Computed values

cubic neodymium nitride (#225) was studied in HSE06 (remark: 4f levels left out), where its calculated E_gap equals 0.58 eV.